First-principles data

With DFT-HSE06, we obtain for a (001) slab of MoZrGe in Pnma (16.6 Å thick film) a work function of 4.21 eV.